A (101̄0)-cut slab of La₂Ir (thickness ~11 Å, Ce replacing the outermost La atoms) was studied in LDA (VWN), where its net magnetic moment equals 0.22 μB/atom.

Within r²SCAN, the (010) YHf₅N₆ surface in C2/m (9.6 Å thick film) is found to have a mean distance to the nearest neighbour of 2.203 Å, a distance between the film's outermost nuclei of 7.995 Å and a shortest distance between two atoms of 2.097 Å.

the (100) La₂AlSi surface in P2₁/m (11.7 Å thick film) was studied in PET-MAD-S 1.6 (machine-learned potential), where its surface energy equals 1.12 J/m2.

Within GGA-PBEsol, FePtMn₂Ni₄ in Amm2 is found to have a density of states within about 0.4 eV of the Fermi level of 1.157 states/eV per atom, a spin polarisation near the Fermi level of -6.91 % and a largest spin moment on one atom of 3.253 μB.